First-principles data

According to r2SCAN+rVV10, wurtzite AlN with 16.7% Zn and 16.7% Zr on the cation sublattice (stress-free, one quasi-random Al32Zn8Zr8N48 cell, uniform polarization reversal through the layered hexagonal structure) has a cell volume per cation at the saddle point of 21.71 Å^3, a (c/a)_TS of 1.291 and a theoretical band-gap energy (at the transition state) of 0.84 eV.
At the rev-vdW-DF2 level, atomic N on the Si-terminated tetragonal MoSi2(112) surface (1.2 N atoms/nm², most stable site) shows a lowest of the three vibrational frequencies of N (host atoms fixed) of 335 cm⁻¹, a N vibrational frequency (second highest of three modes, frozen lattice) of 507 cm⁻¹ and a frequency ν of the stiffest of the three localized N modes with the host held fixed of 771 cm⁻¹.
According to HISS, amorphous indium gallium zinc oxide (In:Ga:Zn = 3:2:1 in atomic ratio) with interstitial chlorine (at a site where it rests at charge -1 as a chloride ion, with Cl bonded to In at 2.56 Å, Zn at 2.64 Å, In at 2.94 Å, Fermi level at the conduction band minimum, against ½Cl2) (remark: a learned potential made the glass; not checked against measurements; one site in one model) has an energy required to form the defect in charge state -1 of -1.14 eV.
At the HSE06 on r2SCAN geometries level, the I1 stacking fault on (0001) in InN (space group P63mc) (under 2% tensile biaxial strain in the plane, repeated every 48 Å) (remark: not checked against measurements) shows a theoretical BGN of 0.027 eV, a valence band maximum relative to that of the perfect crystal of 0.007 eV, a ΔEc relative to the perfect crystal (positive = higher in energy) of -0.020 eV and a theoretical band gap of the perfect crystal of 0.573 eV.
At the ωB97M-V//r2SCAN+rVV10 level, the reaction [C2F3O2]* + Ru(EtCp)2 → EtCp* + [C2F3O2]Ru(EtCp) (Ru(EtCp)2 = bis(ethylcyclopentadienyl)ruthenium) at a full inhibitor layer of CF3COOH (bound by CF3COOH + OH* → C2O2F3* + H2O; 3.4 per nm²) on a-SiO2 with an OH site density of 4.1 sites/nm² (1.45 nm² cell) (remark: not checked against measurements; from a constrained structure, not a true saddle; one patch of a glass that a learned potential made; the slab has a lower form) shows an energy of the transition state with respect to the separated reactants of 2.76 eV.
At the PBE0-D3(BJ) on r2SCAN+rVV10 geometries level, one Kr atom in SiOCN (amorphous, 11 at% H, model formula Si40O40N18C10H14) (at one cell's bottleneck, in a ring of 7 Si, 2 N and 5 O atoms, centred 1.83 Å from the nearest atom of the undisturbed glass, closest contact Kr to O 2.57 Å) (remark: not checked against measurements; the glass is a bond-switching model) shows a permeation barrier (highest point on the lowest-barrier path through the glass, relative to the free gas) of 3.40 eV and a diffusion activation energy ED (maximum along the most favourable pathway through the glass, measured from the most stable site) of 3.77 eV.
At the r2SCAN level, Y-doped wurtzite AlN with Y on 8.33% of cation sites ((0001) film at +1% biaxial strain, one quasi-random Al44Y4N48 cell) (remark: not checked against measurements) shows an open-circuit longitudinal sound velocity along the c axis of 9.96 km/s.
According to PBEsol ΔSCF on HSE06 geometries, a Zn atom (bonded to 4 O at 1.91 to 2.21 Å; 3.9 Å from the defect's centre; 1.8 Å into the amorphous InGaZnO4 from the interface) at an O vacancy with added 2 H (charge +4; 1.8 Å into the amorphous InGaZnO4 from the interface) in a stack of amorphous Al2O3 on amorphous InGaZnO4 (remark: atoms' shifts narrowly missed their lab check; one small model of the interface; includes a wider rearrangement of the stack; atoms move off their sites; the passivant doesn't stay bonded at the defect; the defect has rebonded away from its first site) has a Zn 2p core-level shift with respect to the mean binding energy in the interior of a-InGaZnO4 without the defect of 1.01 eV, an initial-state contribution to the Zn 2p core-level shift relative to the mean line position inside defect-free amorphous InGaZnO4 of 0.88 eV and a screening contribution to the Zn 2p binding-energy shift with respect to the average inside the a-InGaZnO4 without the defect of 0.13 eV.